DFT results

Calculations on a neutral niobium antisite on the silicon site (site 1 of 3) in Ti₂NbSi₃C₆ (P3m1) (48-atom cell, from the pure elements) with DFT (r2SCAN) yield an E_form of 0.60 eV.